Computed values

formula  symmetry  case  functional  remark  result
As4SiSnZn2  No. 121  (001) plane strained biaxially by -1.6%  HISS  -  theoretical Eg (direct) 1.284 eV; strain energy 4.680 meV atom⁻¹; average in-plane stress (σxx + σyy)/2 (tensile > 0) -2.079 GPa
GeSi2  No. 74  -  r2SCAN0  -  theoretical energy band gap 1.77 eV
GaHf3In2Ir3Mg3  No. 44  -  DFT-HSE06  -  V/N 17.2 Å^3/atom
Lu4N3  No. 139  -  DFT-HSE06  -  formation energy per atom -1.54 eV per atom
Cu6PdRh  No. 123  at the lattice parameters of RhNiCu6  DFT-r2SCAN  -  theoretical energy band gap 0.00 eV
TaAu  Cmcm  on the lattice of TaPt  DFT-r2SCAN  -  near-Fermi-level density of states (DOS, window half-width ≈ 0.2 eV) 0.850 states/eV per atom; mean Fermi speed 3.885 10⁵ m/s
Hf2Zr3In  P4/mmm  -  DFT-PBEsol  -  basal-plane resistivity scaling figure of merit (ρ0λ) 8.783 10⁻¹⁶ Ω m²; out-of-plane (c-axis) ρλ product 18.45 10⁻¹⁶ Ω m²; Hill-averaged Poisson ratio 0.313; longitudinal acoustic velocity (polycrystalline average) 4.073 km s⁻¹; aggregate shear-wave velocity VS 2.124 km s⁻¹; Debye temperature from elastic constants 253.0 K
C2HfSi  No. 26  -  DFT (LDA)  doubtful: it includes the strain energy of another functional's geometry  formation energy per atom -0.13 eV per atom